Calculated properties

Q: What does r2SCAN+rVV10 give for monoclinic Mg$_3$Te$_2$Se (Cc)?
A: The ρ$_{calc}$ is 3.67 g/cm^3, the formation energy with respect to competing phases is 18 meV per atom and the cohesive energy per atom is 3.35 eV per atom.

Q: What does r2SCANh give for tetragonal Be$_{15}$GaSi$_{16}$As$_{32}$ (I$\bar{4}$)?
A: The formation energy is -0.29 eV per atom.

Q: What does DFT-PBEsol give for orthorhombic Nb$_3$Be$_2$B$_2$ (Immm)?
A: The G is 177 GPa and the Young's modulus (Y) is 421 GPa.

Task: estimate the DFT-PBEsol result for Ti2Ge (P-62m).
Answer: bulk modulus K 143 GPa

Task: estimate the DFT-r2SCAN result for rhombohedral BiNi$_2$ScO$_6$ (R3).
Answer: G 76 GPa and Young's modulus (Y) 199 GPa

Task: estimate the r2SCAN+rVV10 result for orthorhombic strontium tin oxide (Pnma).
Answer: ρ$_{calc}$ 6.43 g/cm^3, formation energy with respect to competing phases -53 meV per atom and cohesive energy per atom 5.36 eV per atom
In the lab, it shows a density of 6.434 g/cm³ (perovskite, from unit-cell volume).

Q: What does DFT-r2SCAN give for orthorhombic Ti$_3$InC (Cmcm) (no spin)?
A: The ρ$_{calc}$ is 5.81 g/cm^3, the cohesive energy per atom is 5.42 eV per atom and the Fermi-level density of states is 0.721 per eV per atom.

Task: estimate the DFT-r2SCAN result for the (001) surface of Pr3Si2 (P4/mbm).
Answer: γ$_{surf}$ 1.09 J/m^2